Compound  Symmetry  System  Method  Result
C2MoNb  Pmm2  -  r²SCAN  lattice parameter a 2.846 Å; length of lattice vector b 2.984 Å; lattice constant c 5.162 Å
ordered Hf0.5Zr0.5N  C2/m  O_N (next to 2 Hf and 4 Zr), 25% O-doped  GGA-PBE  lattice parameter a 10.72 Å; length of lattice vector b 3.218 Å; lattice constant c 5.642 Å; average bond length at the dopant site (6 nearest neighbors) 2.357 Å; relative change in mean atomic volume 0.395 %
ordered ZrAs1.25P0.75  Pm  Sb_As (site 3 of 5), 20% Sb-doped  LDA  lattice parameter a 6.710 Å; length of lattice vector b 3.618 Å; lattice constant c 8.994 Å; average bond length at the dopant site (8 nearest neighbors) 2.803 Å; relative change in mean atomic volume 3.748 %
MgPbSeTe  R3m  -  GGA-PBEsol  lattice parameter a 4.215 Å; lattice constant c 20.97 Å
WMo2AlN4  P1  S substituting for N (next to 1 Mo and 2 W), 1 in 12  GGA-PBE  lattice parameter a 3.075 Å; length of lattice vector b 5.595 Å; lattice constant c 6.485 Å; average bond length at the dopant site (3 nearest neighbors) 2.419 Å; relative change in mean atomic volume -0.973 %
Ge2SbScTe5  P3m1  -  rev-vdW-DF2  lattice parameter a 4.215 Å; lattice constant c 17.07 Å
GeSiO4  Cmmm  -  r²SCAN  lattice parameter a 6.046 Å; length of lattice vector b 6.112 Å; lattice constant c 2.776 Å; calculated density 5.333 g/cm³; mean distance to the closest neighbouring atom 1.804 Å; mean Ge–neighbor distance (6 nearest neighbors) 1.876 Å
ordered AlP0.75As0.25  Amm2  -  LDA  lattice parameter a 3.879 Å; length of lattice vector b 7.764 Å; lattice constant c 10.96 Å
CuBi  P63/mmc  Mg substituting for Bi, 1 in 16  GGA-PBEsol  lattice parameter a 4.333 Å; lattice constant c 5.059 Å; average bond length at the dopant site (6 nearest neighbors) 2.790 Å; relative change in mean atomic volume -1.132 %
Ga2InO6Sc  P-3m1  Zn_Ga, 1 out of 6  GGA-PBEsol  lattice parameter a 3.325 Å; lattice constant c 11.84 Å; average bond length at the dopant site (5 nearest neighbors) 1.981 Å; relative change in mean atomic volume 0.465 %
Mn2O7V2  C2/m  F_O (4-fold site), 1 out of 21  GGA-PBEsol  lattice parameter a 6.247 Å; length of lattice vector b 8.675 Å; lattice constant c 5.042 Å; mean dopant–nearest-neighbour distance 1.924 Å; relative change in mean atomic volume 1.458 %
Ge3Si2Sn  P3m1  Sb_Ge (next to 3 Si and 1 Sn), 8.33% Sb-doped  GGA-PBEsol  lattice parameter a 4.095 Å; lattice constant c 9.976 Å; average bond length at the dopant site (4 nearest neighbors) 2.686 Å; relative change in mean atomic volume 2.083 %